Compound	Case	Functional	Remark	⁶⁷Zn NMR quadrupolar coupling parameter C_Q [MHz]
low-density non-crystalline InGaZnO$_{4}$ (mass density 5.53 g/cm³)	Zn atom (bonded to 4 O at 1.97 to 2.05 Å), pristine structure from quench run 3	LAK on r²SCAN geometries	such values missed their lab check; a learned potential made the glass	23.6